- a free-standing (110) film of 4 cation layers cut from tetragonal (P42/nmc) Hf0.5Zr0.5O2, indexed on a 3.6 × 3.6 × 5.2 Å cell, Hf and Zr in alternate planes, with 2 × (O replaced by 2 F) on each face per 26 Å² cell: r2SCAN+rVV10 (remark: not checked against measurements) energy of the parent bulk crystal relative to the bulk monoclinic (P21/c) phase 94.9 meV per cation
- amorphous InGaZnO4 quenched at 270 K/ps, Ga atom (bonded to 6 O; 2.80 Å from the defect) at interstitial H (charge -1; as a hydroxyl; nearest metals Zn at 2.5 Å, Ga at 2.8 Å, In at 2.9 Å, Zn at 3.0 Å and Ga at 3.1 Å): LAK on r2SCAN geometries (remark: such values missed their lab check; a learned potential made the glass; metals trap two of the electrons, and in HSE06 such forms are almost never as stable as charge +1; includes a lasting rearrangement of the glass) C_Q (e²qQ/h) of ⁷¹Ga -21.0 MHz